Computed values

compound, system, method, remark, result
reaction Sc(acac)3* → Sc(CH3C(O)CHC(CH2)O)(acac)2* + H* on Al/Sc-terminated Al3Sc(111) precovered with 10.3 Sc per nm², "2.03 nm² cell, acac: acetylacetonate", optB88-vdW//rev-vdW-DF2, the same calculation in rev-vdW-DF2 missed its lab check on clean surfaces' barriers; the surface itself rearranges; it may split as it lands, activation barrier from the adsorbed reactant 0.66 eV
conversion of the ring species cyclo[CCH2CHCHCCHCHCH]* to cyclo[CCHCHCHCCHCHCH]* with release of H* onto Rh(100), -, optB88-vdW//rev-vdW-DF2, the same calculation in rev-vdW-DF2 missed its lab check, activation barrier from the adsorbed reactant 0.59 eV
surface reaction in which Ir(cod)(Cp)* splits into Ir(cyclo[CCH2CH2CHCHCH2CH2CH])(Cp)* and H* on an Ir(211) slab, "cod: 1,5-cyclooctadiene", optB88-vdW//rev-vdW-DF2, "the same calculation in rev-vdW-DF2 missed its lab check; an adsorbate's ring lies on the surface, and has nearly left its metal; the barrier may be far too high, as the path may not begin at the reactant's lowest pose", activation barrier from the adsorbed reactant 1.13 eV
Ru(acac)2(CO)2* ⟶ Ru(acac)2(CO)* + CO* over Ru(10-15) at a precoverage of 10.6 B nm⁻², "1.69 nm² cell, acac: acetylacetonate", RPBE//rev-vdW-DF2, the surface itself rearranges; the search may have missed a lower arrangement of the layer; DFT didn't follow the whole path, activation barrier from the adsorbed reactant 0.74 eV; energy of the transition state relative to the gas-phase reactant 0.69 eV
MoO2Cl2* → MoOCl2* + O* on Mo(110) precovered with 14.3 Al/nm², cell cross-section 1.12 nm^2, rev-vdW-DF2, this method missed its lab check on clean surfaces' barriers; it may split as it lands, activation barrier from the adsorbed reactant 0.53 eV
Ni(CO)(a) → Ni(a) + CO(a) on the NiAl(100) surface terminated by Al, -, r²SCAN+rVV10//rev-vdW-DF2, "the same calculation in rev-vdW-DF2 missed its lab check; the barrier may be too low, as DFT didn't follow the whole path", activation barrier from the adsorbed reactant 1.28 eV
SiH3CH3* → CH3* + SiH3* on tetragonal MoSi2(112) (Si-terminated) with 9.7 CO/nm² preadsorbed, cell cross-section 1.24 nm^2, r²SCAN+rVV10//rev-vdW-DF2, "the same calculation in rev-vdW-DF2 missed its lab check on clean surfaces' barriers; the surface itself rearranges; the layer rearranges into a lower form than its reference; an adsorbed state may be short-lived; the layer has a lower arrangement that the search missed; the barrier may be too high, as the path starts above the reactants' lowest state; counts from the reactant's rearranged layer; the top may be too high, as its layer is in a higher form than the reactant's; may include a further rebuilding of the surface; only an estimate, as no saddle converged", activation barrier from the adsorbed reactant 3.02 eV
"AlH(CH3)I* → AlH(CH3)* + I* step on the (001) face of Al/Cu-terminated η2-CuAl, indexed with b < c < a", -, rev-vdW-DF2, this method missed its lab check, activation barrier from the adsorbed reactant 0.23 eV; energy of the transition state relative to the gas-phase reactant -1.96 eV
the reaction HfHCpCl* → HfCpCl* + H* on Hf/N-terminated HfN(100), -, optB88-vdW//rev-vdW-DF2, the same calculation in rev-vdW-DF2 missed its lab check, activation barrier from the adsorbed reactant 0.97 eV
reaction SiH2Cl2* → SiH2Cl* + Cl* on Si-terminated PtSi(011) (axes b < a < c) precovered with 4.4 PF3 per nm², cell cross-section 1.58 nm^2, optB88-vdW//rev-vdW-DF2, "the same calculation in rev-vdW-DF2 missed its lab check on clean surfaces' barriers; the layer has a lower arrangement that the search missed; the surface itself rearranges; the layer rearranges into a higher form than its reference, and a lower one may exist; the search may have missed a lower arrangement of the layer", "activation barrier from the adsorbed reactant 0.63 eV; energy of the transition state relative to the gas-phase reactant 0.26 eV; energy of the transition state less that on the clean surface, both relative to the gas 0.20 eV"
the reaction N(CH3)2* → CH3NCH2* + H* on Al-terminated θ-CuAl2(001) precovered with 13.7 O per nm², 1.46 nm² cell, r²SCAN+rVV10//rev-vdW-DF2, "the same calculation in rev-vdW-DF2 missed its lab check on clean surfaces' barriers; the surface itself rearranges; the layer rearranges into a lower form than its reference; the layer has a lower arrangement that the search missed; the barrier may be too high, as the path starts above the reactants' lowest state; counts from the reactant's rearranged layer; the top may be too high, as its layer is in a higher form than the reactant's; may include a further rebuilding of the surface", activation barrier from the adsorbed reactant 2.03 eV
*CH3NCH2 → *CH3NCH + *H on the Al/Ru-terminated RuAl(110) facet, -, r²SCAN+rVV10//rev-vdW-DF2, the same calculation in rev-vdW-DF2 missed its lab check; the slab's lower magnetic state isn't used, activation barrier from the adsorbed reactant 0.01 eV; energy of the transition state relative to the gas-phase reactant -2.14 eV
surface reaction Si2Cl6(ads) → SiCl2SiCl3(ads) + Cl(ads) on Ni/Si-terminated NiSi(111) initially covered with PF3 at 2.6 per nm², cell cross-section 1.16 nm^2, optB88-vdW//rev-vdW-DF2, the same calculation in rev-vdW-DF2 missed its lab check on clean surfaces' barriers; the saddle is mainly another motion than the bond's breaking, "activation barrier from the adsorbed reactant 0.58 eV; energy of the transition state relative to the gas-phase reactant -0.09 eV; energy of the transition state less that on the clean surface, both relative to the gas 0.17 eV"